A freestanding sheet of ZrHf₂S₆ (R-3) (2-layer stack) was studied in DFT-LDA, where its electron affinity χ equals 5.45 eV.
Within DFT (PBE), an In₃P₂As(11-20) slab (P3m1) (film thickness 6.4 Å) is found to have an electron affinity χ of 4.44 eV.
Within r2SCAN meta-GGA, the (11-20) surface of MgCdS2 (P3m1) (8.2 Å film) is found to have an electron affinity χ of 3.60 eV.
a chalcopyrite copper aluminum sulfide(110) slab (I-42d) (film thickness 5.7 Å) was studied in DFT-LDA, where its electron affinity χ equals 4.73 eV.
Within r2SCAN meta-GGA, a freestanding sheet of Sn₃SiS₄Se₄ (remark: doubtful) is found to have an electron affinity χ of 5.54 eV.
Within r2SCAN meta-GGA, a cubic indium(III) arsenide(110) slab (F-43m) (film thickness 6.6 Å) is found to have an electron affinity χ of 4.36 eV. In experiments on it, the electron affinity is 4.9 eV (single crystal, (110) face, photoelectric threshold minus gap).
A freestanding sheet of β-gallium(II) sulfide (3-layer stack) was studied in PBE+D3(BJ), where its electron affinity χ equals 3.94 eV.
The (11-20) surface of In3NPAs (P3m1) (7.9 Å film) was studied in r2SCAN meta-GGA, where its electron affinity χ equals 4.46 eV.